Crystal, Symmetry, Functional, Remark, Result
CuNb3, "Cmmm, no. 65", rev-vdW-DF2, -, lowest optical phonon frequency at Γ (imaginary shown as negative) 87.13 cm⁻¹
Ti10PbSi, C2/m, GGA-PBEsol, doubtful: it relaxed to a cell whose proportions differ from the given one's by over 8%, lowest optical phonon frequency at Γ (imaginary shown as negative) 64.07 cm⁻¹
KO2Rh, "R3m, no. 160", GGA-PBEsol, -, lowest optical phonon frequency at Γ (imaginary shown as negative) 126.1 cm⁻¹; ⟨ε∞⟩ 6.592; direction-averaged n(0) 2.568
AgAl3PtRu, "Amm2, no. 38", PET-MAD-S 1.6 (machine-learned potential), -, lowest optical phonon frequency at Γ (imaginary shown as negative) 59.39 cm⁻¹